Calculated properties

ZB GaAs (110), d$_{slab}$ = 4.1 Å
functional: r²SCAN
electron affinity (EA): 3.68 eV
experimental value: electron affinity 4.07 eV (single crystal, (110) face, photoelectric threshold minus gap)

RhPtO$_4$ (010) [#65], d$_{slab}$ = 6.4 Å
functional: GGA-PBEsol
DOS within ~0.2 eV of E$_F$: 0.658 states/eV per atom